1. AlIn2NiIr2Ti3, thin film exposing the (010) face, thickness ≈ 13 Å, indices referred to the ordered cell: GGA-PBEsol (remark: doubtful: the average over energy may be far from the value at the Fermi level itself, and can even change the other way) electronic DOS in a window of about ±0.2 eV centered on the Fermi energy 0.793 states/eV per atom
2. Fe-Co-Al compound FeCo5Al6 (Cmmm): GGA-PBEsol formation enthalpy -0.59 eV per atom
3. SnPbSTe (010) (Cm), 8.6 Å thick film: HISS calculated electronic band gap 1.42 eV
4. cadmium mercury sulfide CdHgS2 (P3m1), (11-20) surface plane, 6.2 Å thick film: GGA-PBEsol ionization energy 5.92 eV
5. rubidium oxide Rb2O (R-3m), (11-20) surface plane, 8.3 Å thick film: GGA-PBEsol ionization energy 2.02 eV
6. double perovskite NbAlSr2O6, Cr-on-Al substitution, 1 out of 4: HSE calculated maximum bandgap in the neighbourhood of the Fermi energy 3.827 eV, calculated energy separation between the highest filled and lowest empty states 3.827 eV, net spin magnetic moment per cell 3 Bohr magnetons, maximum site-projected spin moment 2.511 Bohr magnetons
7. ruthenium thallium fluoride RuTlF6 (R-3m): r²SCAN total magnetic moment per atom 0.38 μB/atom
8. Y8Sb3Te4 (C2/m), P substituting for Te (site 3 of 3), 1 in 8: GGA-PBEsol electronic DOS in a window of about ±0.4 eV centered on the Fermi energy 0.438 states/eV per atom
9. Mg2YPd (Cmcm), Au substituting for Pd, 1 in 6: LDA (remark: doubtful: it includes the strain energy of another functional's geometry) substitutional energy 0.03 eV
10. Cs2TeCl4I2 (101) (I4/mmm), 12.5 Å thick film: optPBE-vdW calculated min. direct gap 2.174 eV
11. indium antimonide InSb (P4_2/mnm): HSE calculated electronic band gap 0.33 eV [expt.: InSb (sphalerite, F-43m): band gap = 0.17 eV (300 K, direct)]
12. magnesium scandium nitride MgSc2N (P6_3/mmc), (10-10) surface plane, 5.5 Å thick film: HSE (remark: doubtful: it includes the strain energy of another functional's geometry) γ_surf 1.30 J m⁻²
13. Nb-Mo compound NbMo4 (I4/m), (100) surface plane, 10.6 Å thick film: r²SCAN work function Φ 4.17 eV
14. ZrHfI4Cl2 (C2): r2SCAN+D3(BJ) (remark: doubtful) electronic DOS in a window of about ±0.4 eV centered on the Fermi energy 0.431 states/eV per atom
15. Pd-Al-Sn compound Pd6AlSn2 (P-62m): SG4 (remark: doubtful: it includes the strain energy of another functional's geometry) formation enthalpy -0.66 eV per atom
16. Pt4Zn2InGa (Amm2): GGA-PBEsol formation enthalpy -0.50 eV per atom
17. MnBaP2Se8 (P-3), Sb-on-P substitution, 1 out of 6: r²SCAN unit-cell edge length a 6.288 Å, c lattice constant 9.071 Å, doped-site bond distance d_avg, averaged over the 4 nearest neighbours 2.507 Å, volume change per atom 2.163 %
18. Ge3Si2 (C2/c), neutral Ge self-interstitial, 50-atom simulation cell: r²SCAN maximum change in position of a host atom 0.131 Å
19. FeNaO6I (11-20) (P312), 7.5 Å thick film: vdW-DF2 (remark: doubtful: it includes the strain energy of another functional's geometry) γ_surf 0.90 J m⁻²
20. cesium calcium manganese fluoride Cs2CaMnF6 (Fm-3m), Cl-on-F substitution, 1 out of 18: HSE calculated maximum bandgap in the neighbourhood of the Fermi energy 5.803 eV, calculated energy separation between the highest filled and lowest empty states 5.803 eV, net spin magnetic moment per cell 15 Bohr magnetons, maximum site-projected spin moment 4.510 Bohr magnetons
21. Sc-Co-Sn compound Sc2Co3Sn2 (Cm): HSE electronic DOS in a window of about ±0.4 eV centered on the Fermi energy 0.432 states/eV per atom
22. hafnium zirconium sulfide Hf4ZrS10 (C2/m), isolated sheet, 2L: r2SCAN-L calculated electronic band gap 1.43 eV
23. Hf-Ir-Co-In compound HfIrCoIn (F-43m), (110) surface plane, 9.0 Å thick film: GGA-PBEsol (remark: doubtful: the cells may be in different spin or electronic states, so their differences needn't come from the stated change) spin polarization near EF 11.02 %
24. Bi3Sc2SbTe9 (P1): HSE06+D3(BJ) calculated maximum bandgap in the neighbourhood of the Fermi energy 1.351 eV, calculated energy separation between the highest filled and lowest empty states 1.351 eV